Simulation summary

transition-state theory on ωB97M-V//r2SCAN+rVV10 predicts that diethyl sulfide adsorbed on SiOCH, modeled as methylated amorphous SiO2 with 2.8 Si-CH3 and 1.4 OH per nm² (1.45 nm² slab cell, gas phase at 10 Pa) (remark: not checked against measurements; one patch of a glass that a learned potential made; the slab may have a lower form) has a log10 of the equilibrium fractional coverage of the molecular (non-dissociated) precursor state at 250 °C, ignoring its reactions of -6.0. HSE06 on r2SCAN geometries predicts that a Zn atom (bonded to 4 O; 2.57 Å from the defect) at an O vacancy holding two H (charge +2; as one H on metal and a hydroxyl; the missing O was bonded to 2 Ga and 1 Zn; nearest metals Ga at 1.8 Å, Ga at 1.9 Å, Zn at 2.3 Å, Zn at 2.7 Å and Zn at 3.6 Å) in a-GaZnO (Ga:Zn = 1:2) (remark: such values missed their lab check; a learned potential made the glass) has a ⁶⁷Zn NQCC (C_Q) of -5.8 MHz. RPBE//r2SCAN+rVV10 gives the removal of one surface atom as SiO(g) on Si0.5Ge0.5(100)-(2×1), with one H on each dimer atom, after adsorbing 19.6 O per nm² (1.23 nm² cell) (remark: not checked against measurements; a rebuilt layer, which a real surface needn't reach; an upper bound; one random arrangement of the alloy) an energy required for removal at the least strongly held site found, any ligands being taken from the surface of 3.36 eV. HSE06 predicts that N at an interstitial site complexed with O at an interstitial site in diamond cubic elemental silicon (charge 0, spin 1/2, about Cs symmetry, nucleus: N with 3 Si at 1.72 to 1.75 Å, part of the defect, 1.72 Å from the atom with the most spin) (remark: this charge is never the stable one) has a ¹⁴N Fermi contact hyperfine constant of 7.13 MHz, a dipolar hyperfine coupling T of ¹⁴N (A∥ = A_iso + 2T) of 0.86 MHz, a ¹⁴N nuclear quadrupole coupling constant of -2.20 MHz, an asymmetry parameter of the electric-field-gradient (EFG) tensor of 0.48, a spin density integrated over the atom's Voronoi cell of 0.019 electrons and a local s-channel spin population (PAW-sphere projection) of 0.002 electrons. ωB97M-V//ωB97X-D3(BJ) gives the gas-phase dissociative electron attachment e⁻ + WCl2 → WCl + Cl⁻ (remark: not checked against measurements; a ground state's spin is unsure) an E_th (thermochemical, 0 K) of 0.97 eV. r2SCAN+rVV10 on rescaled rev-vdW-DF2 geometries gives substitutional Hf at the Ti site 4.7 Å below the Si-terminated C54-TiSi2(111) surface (lattice constants ordered a < b < c) (remark: the same calculation in rev-vdW-DF2 missed its lab check on pure metals; the clean surface is partly reconstructed) an E_sub (Hf replacing Ti, solid Hf and Ti as references) of 0.36 eV. RPBE ΔSCF on r2SCAN+rVV10 geometries gives a C atom (in C3H5O; bonded to 2 H and 2 C) of reacted EtCOOH (split into C3H5O (on Co and Si) and OH (on Si)) on CoSi2(111) (bare, Si-Co-Si termination) (surface coverage 0.91 nm⁻²) (remark: not checked against measurements; other products may be lower) a core-level C 1s binding-energy shift (relative to C bonded to 2 H and 2 C in gaseous EtCOOH, after adding the adsorbate-free surface's work function) of -1.88 eV. rev-vdW-DF2 predicts that substitutional Ga at the W site 3.1 Å below the Si-terminated (112) surface of tetragonal WSi2 has a z(Ga) − z(top atoms of clean surface) of -3.28 Å, a shift of Ga from its lattice site of 0.15 Å, a shortest Ga–Si distance of 2.54 Å, a shortest Ga–W distance of 3.07 Å, a Ga Bader charge of 0.17 e and a largest shift in a host atom's position of 0.26 Å. LAK with a full core hole on r2SCAN geometries predicts that an O atom (of a hydroxyl; neighbours In at 2.21 Å (which has 6 O), In at 2.25 Å (5 O); H at 0.977 Å; 0.98 Å from the defect) at interstitial H (charge +1; as a hydroxyl; nearest metals Ga at 2.4 Å, In at 2.6 Å, In at 2.7 Å, In at 2.9 Å and In at 3.0 Å) in amorphous multicomponent oxide with In, Ga and Zn cations in a mole ratio of 1:2:1 (broadened by 1 eV, energy scale aligned to the experimental peak of ZnO) (remark: such values missed their lab check; a learned potential made the glass) has an O K-edge absorption onset at a cross section of 0.25 Mb of 533.16 eV, an O K-edge XAS intensity-weighted average energy (IWAE, 528–548 eV) of 539.14 eV, an oxygen K-edge absorption peak energy (1st of 2 peaks) of 534.8 eV and an O K-edge absorption peak energy (2nd of 2 peaks) of 538.7 eV. LAK on r2SCAN geometries predicts that a Ga atom (bonded to 5 O at 1.83 to 2.09 Å) in amorphous InGaZnO4 (cooled at 270 K/ps) (defect-free, quenched sample 3) (remark: such values missed their lab check; a learned potential made the glass) has a C_Q (e²qQ/h) of ⁷¹Ga of -17.9 MHz. PBE0-D3(BJ)//ωB97X-D3(BJ) gives gaseous AlCl(NHtBu) (name: (tert-butylamido)chloroaluminium) (remark: not checked against measurements) a vertical ionization potential of 7.98 eV, an IE_ad (rearranged cation structure) of 6.59 eV, a VEA of 1.12 eV, an adiabatic electron affinity of 1.60 eV and a vertical electron detachment energy of the anion of 2.06 eV. BEEF-vdW on rescaled rev-vdW-DF2 geometries predicts that O substituting for one Zr atom at a depth of 1.1 Å in Si-terminated ZrSi2(021) (axes c < a < b, O relaxes off the site) (remark: the same calculation in rev-vdW-DF2 missed its lab check on pure metals; metastable, as the impurity lies over 1 eV lower away from the site) has a substitution energy of O for Zr (O referenced to gas-phase H2O minus H2, Zr to solid Zr) of 3.44 eV and a ΔE_seg (this site minus the equivalent site at 4.6 Å depth) of -0.91 eV.